Formula & Symmetry & Case & Theory & Result \\
\hline
V₈N & P4₂/mnm, No. 136 & (100) slab & r2SCAN meta-GGA & surface energy 2.9 J/m² \\
Hf2TiC3 & P-3m1 & - & r2SCAN meta-GGA & volume 12 Å³ per atom \\
DyNi₆Si₄ & P6̄m2, No. 187 & - & r2SCAN, from the optical spectrum & plasma energy of the free electrons 3.50 eV \\
hexagonal Sb₂Te & - & - & r2SCAN+D4 & volume 32 Å³ per atom \\
Cr₂GaC & P6₃/mmc, No. 194 & - & r2SCAN meta-GGA & spin polarisation of the current, negative for the minority spin 0.00 %; lowest plasma frequency of any direction 1.32 eV; highest plasma frequency of any direction 2.86 eV; resistivity times mean free path 25.5 10⁻¹⁶ Ω m²; resistivity times mean free path, along the best axis 19.9 10⁻¹⁶ Ω m²; resistivity times mean free path, along the worst axis 58.0 10⁻¹⁶ Ω m² \\
ordered Cd₀.₇₅Zn₀.₂₅S & I4̄2m, No. 121 & - & Boltzmann equation in r2SCAN+rVV10 & share of the lattice thermal conductivity that is tunnelling between modes at 300 K by the Boltzmann equation in r2SCAN 1.09 %; ratio of the best direction's lattice thermal conductivity to the worst's at 300 K by the Boltzmann equation in r2SCAN 1.07; lattice thermal conductivity in its worst direction at 300 K by the Boltzmann equation in r2SCAN 7.72 W/(m K); mean width of the phonons, as a share of their frequency, at 300 K by the Boltzmann equation in r2SCAN 0.91 %; mean lattice thermal conductivity in r2SCAN with dispersion forces at 300 K 8.1 W/(m K) \\
Y₂MnFeO₆ & P2₁/c, No. 14 & - & HSE06 hybrid DFT & free path beyond which half of the heat is carried at 300 K by the Boltzmann equation in HSE06 23.5 nm; share of the heat-carrying phonons' scattering that is by four-phonon collisions at 300 K by the Boltzmann equation in HSE06 9.9 % \\
SrNiAl₄ & Cmcm, No. 63 & - & r2SCAN meta-GGA & volume 19 Å³ per atom \\